| Compound | System | Theory | Remark | Initial-state O 1s core-level binding energy shift relative to the O average in the defect-free film [eV] |
|---|---|---|---|---|
| InGaZnO<sub>4</sub> (amorphous, low density, 5.53 g/cm³) | O atom (neighbours Ga at 1.84 Å (which has 4 O), In at 2.09 Å (5 O), In at 2.10 Å (4 O)), no defects, quench #3 | r2SCAN | not checked against measurements; a learned potential made the glass | 0.42 |